{"compound": "RbAu3S2", "space_group": "C2/m, monoclinic", "method": "PBE", "electron effective mass m* [m_0]": 0.37}
{"compound": "AlB3N3P", "space_group": "Pmm2, orthorhombic", "method": "GFN1-xTB (tight binding)", "electron effective mass m* [m_0]": 0.74}
{"compound": "thallium tantalum selenide (Tl3TaSe4)", "space_group": "I-43m, cubic", "method": "WC", "electron effective mass m* [m_0]": 0.98}
{"compound": "LiVF3", "space_group": "R-3, rhombohedral", "method": "WC", "remark": "doubtful", "electron effective mass m* [m_0]": 4.88}
{"compound": "SbAlSe2Te", "space_group": "R3m, rhombohedral", "method": "LDA (VWN)", "remark": "doubtful: the gap is so narrow that the bands may be inverted", "electron effective mass m* [m_0]": 0.22}
{"compound": "In6Se5S", "system": "2D sheet, strained -1% along both in-plane axes", "method": "r²SCAN", "electron effective mass m* [m_0]": 0.21}
{"compound": "HfSnGeSi3N8", "space_group": "Pm, monoclinic", "system": "under 1.5 GPa", "method": "PBE", "electron effective mass m* [m_0]": 0.39}
{"compound": "GaAl3O6", "space_group": "R3, rhombohedral", "system": "under biaxial strain of +1.5% in the (11-20) plane, other dimensions fixed", "method": "PBEsol", "electron effective mass m* [m_0]": 0.36}
{"compound": "CdSn3O4", "system": "sheet", "method": "PW91", "electron effective mass m* [m_0]": 2.45}
{"compound": "InGaO3", "space_group": "C2/m", "system": "at 8 GPa", "method": "r²SCAN", "electron effective mass m* [m_0]": 0.23}
{"compound": "SnC3Si", "space_group": "R3m, rhombohedral", "system": "under 4 GPa", "method": "LDA", "electron effective mass m* [m_0]": 0.23}
{"compound": "lead zirconate titanate 50/50 (Pb2ZrTiO6)", "space_group": "Pmm2, orthorhombic", "system": "shear strain of +2.25% between the [100] and [001] directions", "method": "PBE", "remark": "doubtful", "electron effective mass m* [m_0]": 1.08}
{"compound": "Cs2O", "space_group": "R-3m", "method": "GLLB-SC", "electron effective mass m* [m_0]": 0.52}
{"compound": "Hf2GeSiO8", "space_group": "I-4m2, tetragonal", "method": "r²SCAN", "electron effective mass m* [m_0]": 0.58}
{"compound": "Al5P2As3", "space_group": "Cm", "method": "PBEsol", "remark": "doubtful", "electron effective mass m* [m_0]": 0.31}
{"compound": "chalcopyrite AgInS2", "space_group": "I-42d", "system": "+3% biaxial strain in the (110) plane", "method": "PBEsol", "remark": "doubtful: the gap is so narrow that the bands may be inverted", "electron effective mass m* [m_0]": 0.05}
{"compound": "ScAl3O6", "space_group": "R3, rhombohedral", "method": "PBE", "electron effective mass m* [m_0]": 2.59}
{"compound": "HfO2", "space_group": "P3121", "method": "PBEsol", "electron effective mass m* [m_0]": 0.62}
{"compound": "InGa2Al3P6", "space_group": "P31m, trigonal", "method": "r²SCAN", "electron effective mass m* [m_0]": 0.31}
{"compound": "SnSi5Ge6", "space_group": "C2, monoclinic", "system": "uniaxial [010] strain of +3%, laterally clamped", "method": "AM05", "remark": "doubtful", "electron effective mass m* [m_0]": 0.14}
{"compound": "BaK2S2", "space_group": "P-3m1, trigonal", "system": "ε_[11-20] = +1%, uniaxial", "method": "PBEsol", "electron effective mass m* [m_0]": 0.32}
{"compound": "ZrMo2O8", "system": "sheet, +1% biaxial strain in its plane", "method": "LDA", "electron effective mass m* [m_0]": 0.61}
{"compound": "Na2Pb2Cl3I3", "space_group": "P-4m2", "system": "at 1 GPa", "method": "PBE", "electron effective mass m* [m_0]": 0.42}
{"compound": "Bi2PbSnO6", "space_group": "Pmm2", "method": "SCAN", "electron effective mass m* [m_0]": 0.62}